{"compound": "alpha-quartz silicon dioxide", "system": "nearest-neighbor B_{Si}–P_{Si} pair, charge -1, spin 1/2, about C1 symmetry, nucleus: Si with 4 O at 1.60 to 1.63 Å, 3.13 Å from the atom with the most spin", "method": "HSE06", "remark": "this charge is never the stable one; the isotropic part lacks core polarization", "isotropic ²⁹Si hyperfine parameter A_iso [MHz]": -11.3, "anisotropic part b of the silicon-29 hyperfine interaction (where A∥ = a + 2b) [MHz]": -2.21}
{"compound": "gas-phase ion-pair formation e⁻ + VCp → V⁺ + Cp⁻ + e⁻", "method": "CCSD(T)//ωB97X-D3(BJ)", "remark": "not checked against measurements", "thermodynamic threshold energy at 0 K [eV]": 8.77}
{"compound": "Cu_6 on NH-terminated TiN(111), NH filling every site of the next N layer", "system": "lowest form found, unreacted with the surface", "method": "r2SCAN+rVV10", "remark": "this method missed its lab check; an idealized termination", "Eb/n relative to isolated adatoms (positive = attractive) [eV]": 0.47, "E_detach (one atom to an isolated adatom) [eV]": 0.71, "energy per metal atom referenced to the bulk phase of the metal [eV]": 1.58, "Eb/n relative to isolated gas-phase atoms (positive = bound) [eV]": 2.55, "energy to split into supported clusters of 4 and 2 atoms [eV]": 1.42, "energy to split into supported clusters of 3 and 3 atoms [eV]": 0.79}
{"compound": "gas-phase reaction V(NtBu)(OtBu)3 → V(NtBu)(OtBu)2 + OtBu", "method": "ωB97M(2)//PBE0-D3(BJ)", "remark": "not checked against measurements", "DH_298 (bond dissociation enthalpy) [kJ/mol]": 389.5}
{"compound": "CH2CCH* → CHCCH* + H* on Cu(111)", "method": "optB88-vdW//rev-vdW-DF2", "remark": "the same calculation in rev-vdW-DF2 missed its lab check", "transition-state energy relative to the adsorbed reactant [eV]": 1.38}
{"compound": "amorphous HfO2 with 6.7 OH/nm²", "system": "reaction MoO2Cl2 → MoO2Cl* + Cl* at a full inhibitor layer of acetylacetone (enol) (bound by Hacac + OH* → C5H7O2* + H2O; 3.3 per nm²), 1.19 nm² cell", "method": "r2SCAN+rVV10", "remark": "not checked against measurements; from a constrained structure, not a true saddle; one patch of a glass that a learned potential made; the top may be a constrained point on the way into the layer", "ETS − E(separated reactants) [eV]": 0.10, "ΔETS, inhibited minus uninhibited surface, each at its best site [eV]": 1.84}
{"compound": "RuO4* → RuO3* + O* on Ru(10-11)", "method": "harmonic transition-state theory on rev-vdW-DF2", "remark": "this method missed its lab check on barriers; it probably has a faster way to split", "log10(kf/s⁻¹) at 200 °C": 11.3, "log10(kf/s⁻¹) at 300 °C": 11.5, "log10(kf/s⁻¹) at 400 °C": 11.7, "log10 of the reverse reaction rate per site in s⁻¹ at unit coverages and 300 °C": 7.4, "log10 γ at 300 °C, γ = reaction probability per gas-surface collision": 0.0}
{"compound": "underdense amorphous InGaZnO4 of density 5.53 g/cm³", "system": "O atom (bonded to 1 Ga and 2 Zn at 1.82 to 1.93 Å), defect-free, quenched sample 6", "method": "r2SCAN", "remark": "such values missed their lab check; a learned potential made the glass", "¹⁷O quadrupole coupling constant (C_Q) [MHz]": 4.63, "EFG tensor asymmetry": 0.29}
{"compound": "ZrSi2 (zirconium disilicide)", "space_group": "Cmcm", "system": "off-center Ni on the Zr site", "method": "r2SCAN + defect scattering theory", "remark": "not checked against measurements", "average residual resistivity per at.% over crystal directions, dilute limit [μΩ cm per at.%]": 59.5, "specific residual resistivity along the a axis (dilute limit) [μΩ cm per at.%]": 44.6, "dilute-limit defect resistivity per at.% for current along b [μΩ cm per at.%]": 96.6, "c-axis residual resistivity per atomic percent in the dilute limit [μΩ cm per at.%]": 37.2}
{"compound": "the reaction Si2H6* → SiH3SiH2* + H* on Si-terminated tetragonal MoSi2(112)", "method": "optB88-vdW//rev-vdW-DF2", "remark": "not checked against measurements", "ΔEr (each adsorbed species calculated separately) [eV]": -1.14}
{"compound": "gas-phase dissociation Al(EtCp)Me → AlMe + EtCp", "method": "B2GP-PLYP-D3(BJ)//ωB97X-D3(BJ)", "remark": "not checked against measurements", "ΔE_diss(0 K) [eV]": 1.98}
{"compound": "ZrO2:Gd (Pca2₁, 6.25% cation-site substitution, 1.56% of O sites vacant for charge balance)", "system": "(001) film at +2% biaxial strain, one quasi-random Zr30Gd2O63 cell, uniform polarization reversal through the tetragonal structure", "method": "r2SCAN", "remark": "not checked against measurements; the tetragonal structure is no minimum here, so the path may pass by others", "energy of the polarization-reversed state with respect to the starting state, for a fixed dopant arrangement [meV per formula unit]": 11.7, "½ΔP on switching, c-axis component [μC cm⁻²]": 38.4}